Computed values

r2SCAN meta-GGA gives Zr2Nb4Al3C3 [C2/c] a mean Bader basin volume (Zr) of 14.9 Å³, a mean Bader basin volume (Nb) of 14.8 Å³, a mean Bader basin volume (Al) of 19.6 Å³ and a mean Bader basin volume (C) of 11.9 Å³.
r2SCAN meta-GGA gives RhSnSbO6 [P4_2nm] an electrons per atom (filled shells, Rh 4d) of 7.2, a band centre from the valence band top (filled shells, Rh 4d) of -2.21 eV, an electrons per atom (filled shells, Sn 5s) of 0.6, a band centre from the valence band top (filled shells, Sn 5s) of -8.04 eV, an electrons per atom (filled shells, Sn 5p) of 0.9 and a band centre from the valence band top (filled shells, Sn 5p) of -5.68 eV.
r2SCAN meta-GGA predicts that AgAu4 [I4/m] has an absorption of a small sphere in water (400 to 700 nm) of 34 μm²/μm³ and an absorption of a small sphere in water (700 to 1350 nm) of 0.83 μm²/μm³.
r2SCAN meta-GGA gives Rb2Hg(CO3)2 [C2/m] an electron mass (along b) of 0.32 m_e, an electron mass (at 7° from the normal to the ab plane) of 2.1 m_e and an electron mass (at 7° from a) of 13 m_e.